Formula & Space group & System & Method & Remark & Relaxed work of separation W_sep for the lowest-energy structure found with r2SCAN (both surfaces combined) [J/m^2] \\
\hline
SnAu & P63/mmc & mode I cleavage on (10-10), NiAs-type structure, cut between atomic planes 1.26 Å apart, with Sn outermost on both sides, reconstructed in a cell of 4.36 × 11.21 Å & PBEsol on rescaled r2SCAN geometries & not checked against measurements & 1.41 \\